First-principles data

decomposition of surface-bound MoO₂Cl₂ to surface-bound MoO₂Cl and Cl on Mo(110) with 3.6 coadsorbed C₂H₅ per nm², in-plane cell area 1.12 nm² by r2SCAN+rVV10//rev-vdW-DF2 (remark: the same calculation in rev-vdW-DF2 missed its lab check on clean surfaces' barriers; the layer rearranges into a higher form than its reference, and a lower one may exist; it may split as it lands; no saddle, and the path may rise further) -> energy of the proposed path's top above the adsorbed reactant 0.28 eV
reaction Mo((CH₃)₃CN)(N(CH₃)₂)2* → Mo(N(CH₃)₂)2* + (CH₃)₃CN* on Si-terminated Mo₅Si₃(110) by RPBE//rev-vdW-DF2 (remark: no saddle was found on the path) -> energy of the proposed path's top above the adsorbed reactant 0.53 eV